First-principles data

gas-phase ligand-exchange reaction Sc(C₂H₅)₂Cl + Zn(C₂H₅)₂ → Sc(C₂H₅)₃ + Zn(C₂H₅)Cl; PW6B95-D3(BJ)//ωB97X-D3(BJ) (remark: not checked against measurements); enthalpy change from reactants to products at 298 K 75.9 kJ mol⁻¹
gas-phase protolysis Ir(acac)3 + CH3OH → Ir(CH3O)(acac)2 + Hacac, Hacac: acetylacetone (enol), acac: acetylacetonate; ωB97M-V//ωB97X-D3(BJ) (remark: this method missed its lab check on transition metals' reaction enthalpies); enthalpy change from reactants to products at 298 K 173.0 kJ mol⁻¹; ΔG_r at 1 bar and 100 °C 154.5 kJ mol⁻¹; ΔG_r at 1 bar and 200 °C 149.0 kJ mol⁻¹; ΔG_r at 1 bar and 300 °C 143.5 kJ mol⁻¹; ΔG_r at 1 bar and 400 °C 137.9 kJ mol⁻¹
the gas-phase silylation Co(Me-amd)2 + Si2H6 → Co(Me-amd)(SiH3) + SiH3N(C(CH3)(NCH3))(CH3), Me-amd: N,N'-dimethylacetamidinate; ωB97M-V//ωB97X-D3(BJ) (remark: not checked against measurements); enthalpy change from reactants to products at 298 K 63.6 kJ mol⁻¹; ΔG_r at 1 bar and 100 °C 50.7 kJ mol⁻¹; ΔG_r at 1 bar and 200 °C 47.4 kJ mol⁻¹; ΔG_r at 1 bar and 300 °C 44.3 kJ mol⁻¹; ΔG_r at 1 bar and 400 °C 41.2 kJ mol⁻¹
protolytic elimination of HCl from NbCl₄F + HF to form NbCl₃F₂ in the gas phase; CCSD(T)//ωB97X-D3(BJ) (remark: the same calculation in ωB97M-V missed its lab check on transition metals' reaction enthalpies); enthalpy change from reactants to products at 298 K -26.6 kJ mol⁻¹
gas-phase oxidative addition TaHCp2 + CH4 → TaH2(CH3)Cp2; ωB97M-V//ωB97X-D3(BJ) (remark: this method missed its lab check on transition metals' reaction enthalpies; strong spin-orbit coupling is left out); enthalpy change from reactants to products at 298 K -35.9 kJ mol⁻¹; ΔG_r at 1 bar and 100 °C 26.2 kJ mol⁻¹; ΔG_r at 1 bar and 200 °C 42.6 kJ mol⁻¹; ΔG_r at 1 bar and 300 °C 58.8 kJ mol⁻¹; ΔG_r at 1 bar and 400 °C 74.8 kJ mol⁻¹
gas-phase Rh(C₂H₄)₂(acac) + HF oxidative addition yielding RhH(C₂H₄)₂(acac)F, acac: acetylacetonate; ωB97M-V//ωB97X-D3(BJ) (remark: this method missed its lab check on transition metals' reaction enthalpies); enthalpy change from reactants to products at 298 K 54.1 kJ mol⁻¹; ΔG_r at 1 bar and 100 °C 102.4 kJ mol⁻¹; ΔG_r at 1 bar and 200 °C 115.5 kJ mol⁻¹; ΔG_r at 1 bar and 300 °C 128.5 kJ mol⁻¹; ΔG_r at 1 bar and 400 °C 141.5 kJ mol⁻¹
bimolecular oxidative-addition reaction between NiCl₂(g) and GeH₄(g) producing NiH(GeH₃)Cl₂(g); PW6B95-D3(BJ)//ωB97X-D3(BJ) (remark: the same calculation in ωB97M-V missed its lab check on transition metals' reaction enthalpies; spin-contaminated; a species has a lower, rearranged form); enthalpy change from reactants to products at 298 K 144.7 kJ mol⁻¹
protolytic elimination of C₂H₆ from Ga(C₂H₅)(NH₂)₂ + NH₃ to form Ga(NH₂)₃ in the gas phase; CCSD(T)//ωB97X-D3(BJ); enthalpy change from reactants to products at 298 K -44.8 kJ mol⁻¹
the gas-phase ligand exchange Ta(CH3O)5 + SiH2Cl2 → Ta(CH3O)4Cl + SiH2ClOCH3; PBE0-D3(BJ)//ωB97X-D3(BJ) (remark: not checked against measurements); enthalpy change from reactants to products at 298 K -45.6 kJ mol⁻¹
abstraction reaction SiH₃N(CH₃)₂ + Br → SiH₃N(CH₂)(CH₃) + HBr in the gas phase; ωB97M-V//ωB97X-D3(BJ); enthalpy change from reactants to products at 298 K 23.1 kJ mol⁻¹; ΔG_r at 1 bar and 100 °C 9.8 kJ mol⁻¹; ΔG_r at 1 bar and 200 °C 6.0 kJ mol⁻¹; ΔG_r at 1 bar and 300 °C 1.9 kJ mol⁻¹; ΔG_r at 1 bar and 400 °C -2.2 kJ mol⁻¹
bimolecular oxidative-addition reaction between Ru(CO)₄(g) and H₂S(g) producing RuH(SH)(CO)₄(g); CCSD(T)//ωB97X-D3(BJ) (remark: the same calculation in ωB97M-V missed its lab check on transition metals' reaction enthalpies); enthalpy change from reactants to products at 298 K -120.2 kJ mol⁻¹
the gas-phase protolysis MoO2(acac)2 + HI → MoO2(acac)I + Hacac, Hacac: acetylacetone (enol), acac: acetylacetonate; PBE0-D3(BJ)//ωB97X-D3(BJ) (remark: the same calculation in ωB97M-V missed its lab check on transition metals' reaction enthalpies); enthalpy change from reactants to products at 298 K 3.2 kJ mol⁻¹
AlF₃ + SiHCl → Al(SiHClF)F₂ (insertion, gas phase); ωB97M-V//ωB97X-D3(BJ); enthalpy change from reactants to products at 298 K -138.5 kJ mol⁻¹; ΔG_r at 1 bar and 100 °C -84.8 kJ mol⁻¹; ΔG_r at 1 bar and 200 °C -69.6 kJ mol⁻¹; ΔG_r at 1 bar and 300 °C -54.5 kJ mol⁻¹; ΔG_r at 1 bar and 400 °C -39.3 kJ mol⁻¹
gas-phase reaction Al(CH3CH(CH3)O)(CH3)2 + SiCl(OSiH3)3 → Al(CH3CH(CH3)O)(CH3)Cl + Si(CH3)(OSiH3)3, second reactant: a molecular model of a chloride; surface modeled: silica; ωB97M-V//ωB97X-D3(BJ) (remark: not checked against measurements; the pair has a much lower bound form, so the molecule may stay on the site instead); enthalpy change from reactants to products at 298 K -76.0 kJ mol⁻¹; ΔG_r at 1 bar and 100 °C -62.6 kJ mol⁻¹; ΔG_r at 1 bar and 200 °C -60.1 kJ mol⁻¹; ΔG_r at 1 bar and 300 °C -57.7 kJ mol⁻¹; ΔG_r at 1 bar and 400 °C -55.5 kJ mol⁻¹
bimolecular oxidative-addition reaction between Ir(CH₂CHCH₂)(CO)₃(g) and SiH₄(g) producing IrH(CH₂CHCH₂)(SiH₃)(CO)₃(g); r²SCAN-D4//ωB97X-D3(BJ) (remark: the same calculation in ωB97M-V missed its lab check on transition metals' reaction enthalpies); enthalpy change from reactants to products at 298 K -32.9 kJ mol⁻¹
gas-phase ligand exchange CpMo(CO)2(allyl) + SiH(CH₃)₃ → CpMo(CO)2H + Si(CH₂CHCH₂)(CH₃)₃; ωB97M-V//ωB97X-D3(BJ) (remark: not checked against measurements); enthalpy change from reactants to products at 298 K 134.8 kJ mol⁻¹; ΔG_r at 1 bar and 100 °C 118.7 kJ mol⁻¹; ΔG_r at 1 bar and 200 °C 114.7 kJ mol⁻¹; ΔG_r at 1 bar and 300 °C 110.8 kJ mol⁻¹; ΔG_r at 1 bar and 400 °C 106.9 kJ mol⁻¹
gas-phase ligand-exchange reaction Ti(CH₃)F₃ + Al(CH₃)₃ → Ti(CH₃)₂F₂ + Al(CH₃)₂F; ωB97M-V//ωB97X-D3(BJ) (remark: not checked against measurements); enthalpy change from reactants to products at 298 K 5.0 kJ mol⁻¹; ΔG_r at 1 bar and 100 °C -1.2 kJ mol⁻¹; ΔG_r at 1 bar and 200 °C -3.1 kJ mol⁻¹; ΔG_r at 1 bar and 300 °C -4.9 kJ mol⁻¹; ΔG_r at 1 bar and 400 °C -6.8 kJ mol⁻¹
the gas-phase protolysis Al(C2H5)3 + CH3CH2OH → Al(CH3CH2O)(C2H5)2 + C2H6; r²SCAN-D4//ωB97X-D3(BJ); enthalpy change from reactants to products at 298 K -158.2 kJ mol⁻¹
protolytic elimination of HCl from Zr(NH₂)Cl₃ + NH₃ to form Zr(NH₂)₂Cl₂ in the gas phase; PBE0-D3(BJ)//ωB97X-D3(BJ) (remark: the same calculation in ωB97M-V missed its lab check on transition metals' reaction enthalpies); enthalpy change from reactants to products at 298 K 86.1 kJ mol⁻¹
protolytic elimination of HCl from SnCl₃F + HF to form SnCl₂F₂ in the gas phase; CCSD(T)//ωB97X-D3(BJ); enthalpy change from reactants to products at 298 K 32.6 kJ mol⁻¹
gas-phase abstraction reaction of WOCl₄ with GeH₃ to give WOCl₃ and GeH₃Cl; PW6B95-D3(BJ)//ωB97X-D3(BJ) (remark: the same calculation in ωB97M-V missed its lab check on transition metals' reaction enthalpies; strong spin-orbit coupling is left out); enthalpy change from reactants to products at 298 K -122.9 kJ mol⁻¹
the gas-phase reaction Ru(cyclo[CHCHCHCHN])(EtCp) + Si(OH)3(Si(OH)3) → Ru(cyclo[CHCHCHCHN])(Si(OH)3) + Si(OH)3(cyclo[C(CH2CH3)CHCHCHCH]), second reactant: a molecular model of an oxygen vacancy, which is an Si-Si bond; surface modeled: silica; PBE0-D3(BJ)//ωB97X-D3(BJ) (remark: not checked against measurements; the new group bends back onto the metal, which a surface may not allow); enthalpy change from reactants to products at 298 K 290.3 kJ mol⁻¹
gas-phase reaction CH3CH2NH2 → C2H5 + NH2; r²SCAN-D4//PBE0-D3(BJ) (remark: not checked against measurements); molar enthalpy of reaction at 298 K 321.5 kJ mol⁻¹
protolytic elimination of HF from AlH₂F + H₂ to form AlH₃ in the gas phase; r²SCAN-D4//ωB97X-D3(BJ); enthalpy change from reactants to products at 298 K 184.9 kJ mol⁻¹